DFT results

At the PET-OMat-S+D3(BJ) (machine-learned potential) level, Cd4SeTe3 [Pmm2] (-1.5% biaxial strain in the (100) plane) shows a strain energy of 2.836 meV per atom and a ⟨σ∥⟩ (tension positive) of -0.930 GPa.